First-principles data

We ran HSE06 on Rb$_{4}$K$_{8}$SbAsBi$_{2}$ in Imm2, orthorhombic and found that its mixing energy relative to Rb$_{2}$K$_{4}$SbBi and Rb$_{2}$K$_{4}$AsBi in the P-6m2 structure is -0.354 meV atom⁻¹.